DFT results

[MPB, on r²SCAN with the gap of HSE06] Ag2MgGeTe4 (I-42m): minimum wavelength for anomalous GVD in a waveguide = 1818 nm
[MPB, on r²SCAN with the gap of HSE06] ZnK2GeTe4 (I-42m, no. 121) (remark: the shortest wavelength that was tried): minimum wavelength for anomalous GVD in a waveguide = 1238 nm
[MPB, on r²SCAN with the gap of HSE06] Ba3MgTaNbO9 (P3m1): minimum wavelength for anomalous GVD in a waveguide = 608 nm
[MPB, on r²SCAN with the gap of HSE06] zinc-blende magnesium telluride: minimum wavelength for anomalous GVD in a waveguide = 802 nm
[MPB, on r²SCAN with the gap of HSE06] Bi3(TeO6)(BO3) (P63): minimum wavelength for anomalous GVD in a waveguide = 678 nm
[MPB, on r²SCAN with the gap of HSE06] NbTaCu6Te8 (P-4m2, no. 115): minimum wavelength for anomalous GVD in a waveguide = 858 nm
[MPB, on r²SCAN with the gap of HSE06] MoMg3N4 (Pmn21, no. 31): minimum wavelength for anomalous GVD in a waveguide = 664 nm
[MPB, on r²SCAN with the gap of HSE06] PbSiO4 (P3121, no. 152): minimum wavelength for anomalous GVD in a waveguide = 860 nm
[MPB, on r²SCAN with the gap of HSE06] Ra2La2O5 (Cmce): minimum wavelength for anomalous GVD in a waveguide = 593 nm
[MPB, on r²SCAN with the gap of HSE06] ZrSi2O6 (C2/c): minimum wavelength for anomalous GVD in a waveguide = 666 nm
[MPB, on r²SCAN with the gap of HSE06] K2La2O7B2 (P21/c, no. 14): minimum wavelength for anomalous GVD in a waveguide = 613 nm
[MPB, on r²SCAN with the gap of HSE06] Pb2K6O5 (P-1, no. 2): minimum wavelength for anomalous GVD in a waveguide = 1038 nm